Computed values

the Σ11 (113)[1-10] symmetric tilt grain boundary in fluorite NiSi2 (elongated perpendicular to the interface at 0 K, in-plane lattice constrained, 42-site bicrystal, least width 3.8 Å, interfaces separated by 12 Å, 450 eV cutoff) was studied in GGA-PBEsol (remark: not checked against measurements; a rearranged structure's, as it gave way in part first, so it may depend much on the loading steps; usually a few % past an instability), where its maximum normal stress in a first-principles tensile test equals 20.2 GPa.
TiO₂ (titanium dioxide) (P4₂/mnm, tetragonal) (rutile-type, [110] uniaxial tension, all other stress components relaxed) was studied in r²SCAN (remark: this method missed its lab check; in r2SCAN an instability sets in before the peak), where its ideal strength in tension (first peak of the true stress vs. strain curve) equals 30.0 GPa and its ideal strength to Young's modulus ratio equals 0.071.
NbAl₃ (niobium trialuminide) (I4/mmm, tetragonal) (D022, uniaxial [001] tension under a fixed hydrostatic pressure of 8 GPa, all other stress components relaxed, stress and strain taken as increments from the hydrostatic state) was studied in GGA-PBEsol (remark: not checked against measurements; in r2SCAN an instability sets in before the peak), where its ideal strength in tension (first peak of the true stress vs. strain curve) equals 40.3 GPa and its critical engineering strain εc at peak tensile stress equals 27.5 %.
Within r²SCAN, an ordered substitutional alloy with Si occupying 1/8 of the P sites in InP (indium phosphide) (F-43m, cubic) (electrically neutral F-43m cell of In₈P₇Si, tensile test along [111], fully relaxed apart from the imposed strain) (remark: not checked against measurements; earlier instabilities weren't tested) is found to have an ideal strength in tension (first peak of the true stress vs. strain curve) of 12.2 GPa, a critical engineering strain εc at peak tensile stress of 17.5 % and a Δσ_ideal/σ_ideal(pure host) of -3.3 %.
An ordered substitutional alloy with Cd occupying 1/16 of the Mo sites in Mo (molybdenum) (Im-3m, cubic) (uncharged Mo₁₅Cd ordered cell, symmetry Pm-3m, pulled along [100] under uniaxial stress) was studied in GGA-PBEsol (remark: not checked against measurements; earlier instabilities weren't tested), where its ideal strength in tension (first peak of the true stress vs. strain curve) equals 22.1 GPa, its critical engineering strain εc at peak tensile stress equals 11.2 % and its Δσ_ideal/σ_ideal(pure host) equals -26.7 %.
NiAl₃ (nickel trialuminide) (Pnma, orthorhombic) (cementite-type structure, axes c < a < b, in tension along [001], other stresses relaxed) was studied in r²SCAN (remark: this method missed its lab check), where its ideal strength in tension (first peak of the true stress vs. strain curve) equals 11.7 GPa and its ideal strength to Young's modulus ratio equals 0.074.
An ordered substitutional alloy with Li occupying 1/16 of the W sites in W (tungsten) (Im-3m, cubic) (uncharged W₁₅Li ordered cell, symmetry Pm-3m, pulled along [100] under uniaxial stress) was studied in r²SCAN (remark: not checked against measurements; earlier instabilities weren't tested), where its ideal strength in tension (first peak of the true stress vs. strain curve) equals 28.2 GPa, its critical engineering strain εc at peak tensile stress equals 15 % and its Δσ_ideal/σ_ideal(pure host) equals -12.8 %.
An ordered substitutional alloy with Ir occupying 1/16 of the Cu sites in Cu (copper) (Fm-3m, cubic) (Cu₁₅Ir, no net charge, symmetry Im-3m, stretched along [110], other stresses zero) was studied in RPBE (remark: not checked against measurements; earlier instabilities weren't tested), where its ideal strength in tension (first peak of the true stress vs. strain curve) equals 4.81 GPa, its critical engineering strain εc at peak tensile stress equals 7.5 % and its Δσ_ideal/σ_ideal(pure host) equals 8.5 %.
Within r²SCAN, SiC (silicon carbide) (F-43m, cubic) (uniaxial tension along [100] superimposed on a constant hydrostatic tensile stress of 2 GPa, other stress components relaxed, stress and strain relative to the hydrostatic state) (remark: not checked against measurements) is found to have an ideal strength in tension (first peak of the true stress vs. strain curve) of 94.8 GPa and a critical engineering strain εc at peak tensile stress of 35 %.
Within optB88-vdW, P (phosphorus) (Cmce, orthorhombic) (orthorhombic black phosphorus, a < c < b setting, relaxed uniaxial [100] tension) (remark: the same calculation in r2SCAN+rVV10 missed its lab check; in r2SCAN+rVV10 an instability sets in before the peak) is found to have an ideal strength in tension (first peak of the true stress vs. strain curve) of 17.0 GPa.
CoSi (cobalt monosilicide) (P2₁3, cubic) (B20 structure, [111] uniaxial tensile loading, lateral stresses relaxed to zero) was studied in r²SCAN (remark: this method missed its lab check), where its ideal strength in tension (first peak of the true stress vs. strain curve) equals 33.4 GPa and its ideal strength to Young's modulus ratio equals 0.097.
Within GGA-PBEsol, AlN (aluminum nitride) (F-43m, cubic) ([110] tensile deformation with full transverse and shear relaxation) (remark: the same calculation in r2SCAN missed its lab check) is found to have an ideal strength in tension (first peak of the true stress vs. strain curve) of 26.9 GPa.